## NbPtGa intermetallic (F$\bar{4}$3m), ε_[001] = +1%, uniaxial
PBEsol on HSE06 bands+SOC results
μ$_h$ (300 K, directional average): 1144 cm2/V·s
300 K mobility of holes in the loading direction: 730.5 cm2/V·s
mean hole mobility transverse to the applied stress at room temperature: 1351 cm2/V·s

## half-Heusler TiPtGe, ε_[111] = +2%, uniaxial
PBEsol on HSE06 bands+SOC results
μ$_h$ (300 K, directional average): 104.8 cm2/V·s
300 K mobility of holes in the loading direction: 55.23 cm2/V·s
mean hole mobility transverse to the applied stress at room temperature: 129.6 cm2/V·s